Computed values

compound  symmetry  system  method  remark  result
CdZn$_{3}$S$_{3}$Te  P3m1  uniaxially strained by +1.5% along [1$\bar{1}$00]  r2SCAN  without LO-TO splitting  highest optical phonon frequency at Γ 331 cm⁻¹
BaSr2ZrAl2O9  P-3m1  -1% biaxial strain in the (0001) plane  r2SCAN  without LO-TO splitting  highest optical phonon frequency at Γ 789 cm⁻¹
Au$_{2}$In$_{2}$SnSb  R3m  -  r2SCAN  -  ΔH$_{f}$ -0.14 eV atom⁻¹
V$_{2}$MoAl  Ama2  -  PET-MAD-S 1.6 (machine-learned potential)  without LO-TO splitting  highest optical phonon frequency at Γ 369 cm⁻¹
In$_{3}$AlAs$_{4}$  P$\bar{4}$m2  -  r2SCAN  -  density ρ 5.169 g/cm^3; average nearest-neighbor distance 2.579 Å; cell length a 4.239 Å; lattice constant c 12.00 Å; avg. NN distance at the As site (4 neighbors) 2.598 Å
CaAlTaO$_{5}$  C2/c  -  HSE06  -  theoretical E$_{g}$ 5.58 eV
HgPb$_{3}$S$_{2}$Se$_{2}$  Pmm2  -  BEEF-vdW  without LO-TO splitting  highest optical phonon frequency at Γ 189 cm⁻¹
RuRh2Pt  P4/mmm  -  HSE12s  -  N(E) within ~0.2 eV of E$_{F}$ 0.731 states/eV per atom; average Fermi velocity 6.691 10⁵ m/s
Sn$_{3}$SeTe$_{2}$  P$\bar{3}$m1  -  PBEsol  -  ΔH$_{f}$ -0.34 eV atom⁻¹
TaNbN  P4/nmm  -  TPSS  -  N(E) within ~0.2 eV of E$_{F}$ 0.597 states/eV per atom
Be2ZnSSe2  Cmc21  -  PBEsol  -  m$_{h}$* (harmonic average over directions) 0.477 mₑ; Hill-averaged shear modulus G$_{H}$ 46.15 GPa; E$_{Hill}$ 115.9 GPa; VRH Poisson's ratio 0.256; longitudinal sound velocity v$_{l}$ (polycrystalline) 5.708 km/s
sodium selenide  P$\bar{3}$m1  -  HSE03  without LO-TO splitting  highest optical phonon frequency at Γ 185 cm⁻¹